Computed values

Ti₄SeS₇, isolated sheet by LDA (remark: doubtful: the cells may differ in a second way, such as a distortion that only some of them made, so their differences needn't come from the stated change) => calculated band gap 0.00 eV